Simulation summary

| Crystal | Space group | Functional | Position of the strongest infrared absorption band [cm⁻¹] | Maximum IR mode intensity [km/mol] | Infrared intensity sum [km/mol] | Maximum polar LO phonon wavenumber [cm⁻¹] |
|---|---|---|---|---|---|---|
| Al<sub>8</sub>CoZn<sub>3</sub>O<sub>16</sub> | P-4m2, No. 115 | r²SCAN+U and HSE06 | 482 | 8068 | 20001 | 835 |
| RhAgF<sub>5</sub> | C2/c, No. 15 | PBEsol+U | 557 | 617 | 1752 | 672 |
| VAgK<sub>2</sub>S<sub>4</sub> | Fddd, No. 70 | r²SCAN+rVV10 and r²SCAN | 452 | 599 | 1532 | 483 |
| LaZnPO | P4/nmm | DFT (r2SCAN) | 307 | 1235 | 3607 | 547 |
| CuRbO<sub>2</sub> | Cmcm, No. 63 | DFT (r2SCAN) | 617 | 1171 | 1463 | 719 |
| ScLaBa<sub>3</sub>S<sub>6</sub> | R-3c, No. 167 | r²SCAN+rVV10 and r²SCAN | 175 | 1732 | 5446 | 336 |
| La<sub>2</sub>SeS<sub>2</sub> | Immm, No. 71 | r²SCAN+rVV10 and r²SCAN | 225 | 963 | 2360 | 331 |
| MgHfV2O6 | P1 | r²SCAN+U and HSE06 | 449 | 1368 | 9590 | 764 |
| W<sub>2</sub>CuYO<sub>8</sub> | P2/c, No. 13 | DFT (r2SCAN) | 760 | 2581 | 11349 | 889 |
| Ni<sub>4</sub>BaO<sub>8</sub> | R-3m, No. 166 | r²SCAN+U and HSE06 | 532 | 3881 | 7231 | 670 |
| strontium hexaferrite (SrFe<sub>12</sub>O<sub>19</sub>) | - | r²SCAN+U and HSE06 | 428 | 5701 | 31134 | 716 |
| α-zinc orthophosphate | C2/c, No. 15 | DFT (r2SCAN) | 944 | 1762 | 7864 | 1185 |
| CoGa2F9 | C2/m | r²SCAN+U and HSE06 | 569 | 957 | 4279 | 707 |
| Ca<sub>2</sub>Se<sub>3</sub>O<sub>8</sub> | P-1, No. 2 | DFT (r2SCAN) | 775 | 731 | 7062 | 928 |
| GeSiO4 | I-4 | DFT (r2SCAN) | 996 | 1982 | 4174 | 1116 |
| FeYF<sub>5</sub> | C2/c, No. 15 | r²SCAN+U and HSE06 | 481 | 656 | 2042 | 630 |
| BiGeSbO<sub>6</sub> | P312, No. 149 | DFT (r2SCAN) | 388 | 2749 | 8729 | 709 |
| MgV2O4 | I41/a | PBEsol+U | 441 | 1783 | 5263 | 696 |
| Sr<sub>3</sub>Li<sub>4</sub>Si<sub>2</sub>N<sub>6</sub> | C2/m, No. 12 | DFT (r2SCAN) | 813 | 2561 | 12957 | 913 |
| Sb<sub>3</sub>O<sub>2</sub>F<sub>5</sub> | P2/c, No. 13 | r²SCAN+rVV10 and r²SCAN | 492 | 499 | 5091 | 704 |
| Cr<sub>4</sub>AlAuS<sub>8</sub> | F-43m, No. 216 | r²SCAN and HSE06 | 402 | 2184 | 4244 | 428 |
| IrSF | P3m1, No. 156 | r²SCAN+rVV10 and r²SCAN | 249 | 831 | 1065 | 473 |
| MgBa<sub>2</sub>O<sub>3</sub> | C2/c, No. 15 | DFT (r2SCAN) | 484 | 489 | 3706 | 682 |
| P2-sodium cobalt oxide | - | r²SCAN+U | 554 | 1292 | 1602 | 680 |